Calculated properties

According to rev-vdW-DF2, the sulfur atom adsorbed on the (110) surface of tungsten (1.8 S/nm², most stable site) has a signed vertical distance of S above the clean slab's top atoms of 1.75 Å, a nearest-neighbor S–W distance of 2.43 Å and an atoms-in-molecules (AIM) charge of sulfur of -0.81 e.
At the rev-vdW-DF2 level, S* on Si-terminated NiSi$_2$(111) (2.0 S/nm², most stable site) shows a signed vertical distance of S above the clean slab's top atoms of 1.41 Å, a nearest-neighbor S–Ni distance of 2.31 Å, a nearest-neighbor S–Si distance of 2.33 Å and an atoms-in-molecules (AIM) charge of sulfur of -0.86 e.